Ta₅W₆Mo [Immm] was studied in HSE06, where its density of electronic states g(E) within roughly 0.4 eV on either side of the Fermi level equals 0.532 states/eV per atom.
Within r²SCAN+SOC, a neutral aluminum vacancy defect (VAl) (site 4 of 4) in NbMoPt₂Al₄ [Pmm2] (simulation box of 32 atoms) is found to have a density of electronic states g(E) within roughly 0.4 eV on either side of the Fermi level of 0.613 states/eV per atom.
A neutral Mg-on-Au antisite in Mg2AuAg [P4/mmm] (32-atom cell) was studied in HSE06, where its density of electronic states g(E) within roughly 0.4 eV on either side of the Fermi level equals 0.254 states/eV per atom.
A neutral Zr-on-Ti antisite in ZrTi3N [Pm-3m] (40-atom cell) was studied in PBEsol, where its density of electronic states g(E) within roughly 0.4 eV on either side of the Fermi level equals 0.930 states/eV per atom.
NbPd₉Ag₂ [P4/mmm] was studied in HSEsol, where its density of electronic states g(E) within roughly 0.4 eV on either side of the Fermi level equals 0.503 states/eV per atom.
Within LDA, SrPtGa [P-6m2] is found to have a density of electronic states g(E) within roughly 0.4 eV on either side of the Fermi level of 0.625 states/eV per atom.
In substituting for W in WPt2 [Immm] (1 in 9) was studied in HSE12s, where its density of electronic states g(E) within roughly 0.4 eV on either side of the Fermi level equals 0.403 states/eV per atom.
CaPtGa5 [P4/mmm] was studied in r²SCAN+SOC, where its density of electronic states g(E) within roughly 0.4 eV on either side of the Fermi level equals 0.280 states/eV per atom.
Sc₂V₃O₈ [C2/m] was studied in PBEsol, where its density of electronic states g(E) within roughly 0.4 eV on either side of the Fermi level equals 0.474 states/eV per atom, its spin polarization near the Fermi level equals 69.22 %, its Hill-averaged shear modulus GH equals 74.67 GPa, its VRH-averaged elastic modulus E equals 197.9 GPa, its maximum atom-resolved spin moment equals 1.369 Bohr magnetons and its polycrystalline Poisson's ratio ν (Hill average) equals 0.325.
A gallium substitutional on zinc (GaZn) in LaAu₄ZnAl₂ [R-3m] (substituted fraction x = 1/4) was studied in PBEsol, where its density of electronic states g(E) within roughly 0.4 eV on either side of the Fermi level equals 0.400 states/eV per atom.
Within HISS, a tungsten substitutional on silicon (WSi) in gamma-pentaniobium trisilicide (8.33% W-doped) is found to have a density of electronic states g(E) within roughly 0.4 eV on either side of the Fermi level of 0.406 states/eV per atom.
Within r²SCAN+rVV10+SOC, Ga substituting for Al in La2Ni4AlP3 [P-4m2] (1 in 4) is found to have a density of electronic states g(E) within roughly 0.4 eV on either side of the Fermi level of 0.534 states/eV per atom.
Within r²SCAN+rVV10, a beryllium substitutional on silicon (BeSi) in Fe₅B₂Si [I4/mcm] (substituted fraction x = 1/4) is found to have a density of electronic states g(E) within roughly 0.4 eV on either side of the Fermi level of 0.489 states/eV per atom, a spin polarization near the Fermi level of -34.35 %, a total spin magnetic moment of the cell of 45.45 Bohr magnetons and a maximum atom-resolved spin moment of 2.588 Bohr magnetons.
VRhSb [F-43m] was studied in LDA, where its density of electronic states g(E) within roughly 0.4 eV on either side of the Fermi level equals 0.985 states/eV per atom, its spin polarization near the Fermi level equals 87.26 % and its maximum atom-resolved spin moment equals 1.188 Bohr magnetons.
Within r²SCAN+D3(BJ), HfTi2Te4Se2 [C2/c] is found to have a density of electronic states g(E) within roughly 0.4 eV on either side of the Fermi level of 0.391 states/eV per atom and a ΔH_mix relative to HfTi₂Se₆ (P-31c) and HfTi₂Te₆ (P-31c) of 8.759 meV/atom.
W₂Re₂MoS₆Se₄ [Cm] was studied in r²SCAN+D3(BJ), where its density of electronic states g(E) within roughly 0.4 eV on either side of the Fermi level equals 0.315 states/eV per atom and its ΔH_mix relative to W₂Mo₃S₆Se₄ (Cm) and W₂Re₃S₆Se₄ (Cm) equals 18.44 meV/atom.
A palladium substitutional on platinum (PdPt) (site 3 of 3) in RhPt₅ [P4/mmm] (substituted fraction x = 1/45) was studied in PBEsol, where its density of electronic states g(E) within roughly 0.4 eV on either side of the Fermi level equals 1.511 states/eV per atom.
Within r²SCAN, Pt6Al3In5Si [R3] is found to have a density of electronic states g(E) within roughly 0.4 eV on either side of the Fermi level of 0.212 states/eV per atom, a Hill-averaged shear modulus GH of 46.34 GPa, a VRH-averaged elastic modulus E of 124.8 GPa, a ΔH_mix relative to Pt₆In₈Si (R-3) and Pt₆Al₈Si (R-3) of 64.76 meV/atom, a polycrystalline Poisson's ratio ν (Hill average) of 0.346 and a longitudinal sound velocity vl (polycrystalline) of 4.195 km s⁻¹.
Within HSEsol, a silver substitutional on palladium (AgPd) in LaRhPdGa₂ [I-4m2] (substituted fraction x = 1/5) is found to have a density of electronic states g(E) within roughly 0.4 eV on either side of the Fermi level of 0.472 states/eV per atom.
Within HSE12s, Nb₅Bi [C2/m] is found to have a density of electronic states g(E) within roughly 0.4 eV on either side of the Fermi level of 0.612 states/eV per atom.
Within r²SCAN, an iron substitutional on niobium (FeNb) in niobium(II) sulfide (NbS) [P-6m2] (25% Fe-doped) (remark: doubtful) is found to have a density of electronic states g(E) within roughly 0.4 eV on either side of the Fermi level of 0.549 states/eV per atom, a spin polarization near the Fermi level of -25.81 %, a total spin magnetic moment of the cell of 3.222 Bohr magnetons and a maximum atom-resolved spin moment of 3.170 Bohr magnetons.
Within r²SCAN, CoRhNi4Al8 [P2/m] is found to have a density of electronic states g(E) within roughly 0.4 eV on either side of the Fermi level of 0.235 states/eV per atom and a ΔH_mix relative to CoNi₂Al₄ (R-3m) and RhNi₂Al₄ (R-3m) of 1.928 meV/atom.
Cd substituting for Mg in MgLaPt [P4/nmm] (1 in 8) was studied in r²SCAN, where its density of electronic states g(E) within roughly 0.4 eV on either side of the Fermi level equals 0.625 states/eV per atom.
A tantalum substitutional on titanium (TaTi) (5-fold site) in Ti₅P₃ [P6₃/mcm] (substituted fraction x = 1/20) was studied in r²SCAN, where its density of electronic states g(E) within roughly 0.4 eV on either side of the Fermi level equals 0.784 states/eV per atom.